When In3Al2Sb3As2 (R3m) (at 1.5 GPa) is calculated with PBEsol, the lowest optical phonon frequency at Γ (imaginary shown as negative) is 25.08 cm^-1.